ZnO, Ir dopant on a Zn site (IrZn) by r²SCAN with HSE06 band edges -> E_ZPL (hole capture, initial charge +1) 1.57 eV, structural relaxation energy after a defect of charge +1 captures a hole 0.89 eV, ⟨ħω⟩ (h⁺ capture, initial q = +1) 53 meV, lower limit of the Huang-Rhys parameter for hole capture at q = +1 16.8, classical nonradiative hole-trapping barrier (defect charge +1 before capture) 0.13 eV, luminescence band width at 300 K for capture of a hole by the defect with charge +1 0.58 eV
CdMg₃Te₄ in P-43m, No. 215, Bi dopant on a Cd site (BiCd), ordered alloy by DD-RSH-CAM -> E_ZPL (hole capture, initial charge 0) 2.14 eV, structural relaxation energy after a defect of charge 0 captures a hole 0.86 eV, ⟨ħω⟩ (h⁺ capture, initial q = 0) 13 meV, lower limit of the Huang-Rhys parameter for hole capture at q = 0 64.5, classical nonradiative hole-trapping barrier (defect charge 0 before capture) 0.47 eV, photoluminescence peak energy for radiative recombination of a valence-band hole with the defect in charge state 0 1.27 eV
yttrium aluminum garnet (Al₅Y₃O₁₂), Br dopant on an O site (BrO) by r²SCAN with HSE06 band edges (remark: this method missed its lab check on levels) -> ZPL (e⁻ capture at q = +2) 5.15 eV, lattice relaxation energy for electron capture by the +2 charge state 1.17 eV, average vibrational quantum for electron capture by a centre of charge +2 60 meV, classical barrier height Eb for radiationless electron capture at defect charge +2 3.38 eV, FWHM at 300 K of the luminescence from electron capture by a centre of charge +2 0.69 eV
wurtzite BeO, Cd dopant on a Be site (CdBe) by r²SCAN with HSE06 band edges (remark: a charge may not be stable) -> E_ZPL (hole capture, initial charge -1) 8.10 eV, structural relaxation energy after a defect of charge -1 captures a hole 1.28 eV, ⟨ħω⟩ (h⁺ capture, initial q = -1) 95 meV, lower limit of the Huang-Rhys parameter for hole capture at q = -1 13.5, classical nonradiative hole-trapping barrier (defect charge -1 before capture) 9.04 eV, luminescence band width at 300 K for capture of a hole by the defect with charge -1 0.84 eV
BiSbTe₃ in P2/m, No. 10, Pd dopant on a Bi site (PdBi), ordered alloy by r²SCAN+rVV10 with HSE06 band edges (remark: an unsure finite-size correction; this method missed its lab check on levels) -> E_ZPL (hole capture, initial charge -3) 0.34 eV
AlInP₂ in P-4m2, No. 115, vanadium dopant on an In site by DD-RSH-CAM (remark: this method missed its lab check on levels) -> E_ZPL (hole capture, initial charge -1) 1.57 eV, structural relaxation energy after a defect of charge -1 captures a hole 0.26 eV, ⟨ħω⟩ (h⁺ capture, initial q = -1) 36 meV, lower limit of the Huang-Rhys parameter for hole capture at q = -1 7.1, classical nonradiative hole-trapping barrier (defect charge -1 before capture) 1.66 eV, photoluminescence peak energy for radiative recombination of a valence-band hole with the defect in charge state -1 1.31 eV
ferroelectric TaLiO₃, Ni dopant on a Li site (NiLi) by r²SCAN with HSE06 band edges (remark: a charge may not be stable; this method missed its lab check on levels) -> ZPL (e⁻ capture at q = +2) 3.78 eV, lattice relaxation energy for electron capture by the +2 charge state 1.26 eV, average vibrational quantum for electron capture by a centre of charge +2 69 meV, lower bound on the Huang–Rhys factor S for electron capture in charge state +2 18.3, classical barrier height Eb for radiationless electron capture at defect charge +2 1.26 eV, FWHM at 300 K of the luminescence from electron capture by a centre of charge +2 0.74 eV
Si₂CN₄ in Aea2, No. 41, Pd in an interstitial position (Pdᵢ) by r²SCAN with HSE06 band edges (remark: a lower state may be missing) -> ZPL (e⁻ capture at q = +1) 3.48 eV, lattice relaxation energy for electron capture by the +1 charge state 1.30 eV, average vibrational quantum for electron capture by a centre of charge +1 65 meV, classical barrier height Eb for radiationless electron capture at defect charge +1 0.91 eV, FWHM at 300 K of the luminescence from electron capture by a centre of charge +1 0.74 eV
InAl3As4 in P-43m, Ir on In's site, an ordered alloy by r²SCAN with HSE06 band edges -> E_ZPL (hole capture, initial charge -1) 1.21 eV, structural relaxation energy after a defect of charge -1 captures a hole 0.19 eV, ⟨ħω⟩ (h⁺ capture, initial q = -1) 26 meV, lower limit of the Huang-Rhys parameter for hole capture at q = -1 7.3, classical nonradiative hole-trapping barrier (defect charge -1 before capture) 1.34 eV, luminescence band width at 300 K for capture of a hole by the defect with charge -1 0.24 eV
luzonite-type AlGa₃As₄, Si in an interstitial position (Siᵢ), ordered alloy by r²SCAN with HSE06 band edges (remark: a lower state may be missing) -> ZPL (e⁻ capture at q = +1) 0.95 eV
Al₂MgO₄ spinel, Ta dopant on an Al site (TaAl) by HSE06 -> E_ZPL (hole capture, initial charge +1) 4.12 eV, structural relaxation energy after a defect of charge +1 captures a hole 1.26 eV, ⟨ħω⟩ (h⁺ capture, initial q = +1) 82 meV, lower limit of the Huang-Rhys parameter for hole capture at q = +1 15.3, classical nonradiative hole-trapping barrier (defect charge +1 before capture) 1.62 eV, photoluminescence peak energy for radiative recombination of a valence-band hole with the defect in charge state +1 2.86 eV
zinc-blende CdS in F-43m, Pd on Cd's site by HSE06 -> E_ZPL (hole capture, initial charge -1) 1.53 eV, structural relaxation energy after a defect of charge -1 captures a hole 0.26 eV, ⟨ħω⟩ (h⁺ capture, initial q = -1) 29 meV, lower limit of the Huang-Rhys parameter for hole capture at q = -1 8.9, classical nonradiative hole-trapping barrier (defect charge -1 before capture) 1.55 eV, photoluminescence peak energy for radiative recombination of a valence-band hole with the defect in charge state -1 1.27 eV
orthorhombic Sb₂Se₃ in Pnma, No. 62, Ti dopant on a Sb site (TiSb), 4c site, 5-fold coordinated by selenium, average site–Se distance 2.84 Å by DD-RSH-CAM (remark: a lower state may be missing; this method missed its lab check on levels) -> ZPL (e⁻ capture at q = +1) 0.74 eV, lattice relaxation energy for electron capture by the +1 charge state 0.36 eV, average vibrational quantum for electron capture by a centre of charge +1 24 meV, lower bound on the Huang–Rhys factor S for electron capture in charge state +1 15.4, classical barrier height Eb for radiationless electron capture at defect charge +1 0.10 eV, vertical emission energy for radiative electron capture by the +1 state 0.38 eV
TiZrPb₂O₆ in R3m, No. 160, Pd in an interstitial position (Pdᵢ) by r²SCAN with HSE06 band edges (remark: a lower state may be missing; a charge may not be stable) -> E_ZPL (hole capture, initial charge +1) 2.16 eV, structural relaxation energy after a defect of charge +1 captures a hole 1.16 eV, luminescence band width at 300 K for capture of a hole by the defect with charge +1 0.65 eV
ZnMgO₂ in Pmc2₁, No. 26, Ni in an interstitial position (Niᵢ), ordered alloy by HSE06 (remark: a lower state may be missing; this method missed its lab check on levels) -> E_ZPL (hole capture, initial charge +1) 2.60 eV, structural relaxation energy after a defect of charge +1 captures a hole 2.04 eV, ⟨ħω⟩ (h⁺ capture, initial q = +1) 39 meV, lower limit of the Huang-Rhys parameter for hole capture at q = +1 52.2, classical nonradiative hole-trapping barrier (defect charge +1 before capture) 0.04 eV
AlGa₇As₈ in F-43m, No. 216, Rh dopant on a Ga site (RhGa), chemically ordered alloy, 4a site, 4 As neighbors, mean bond length 2.46 Å by HSE06 -> E_ZPL (hole capture, initial charge -1) 0.81 eV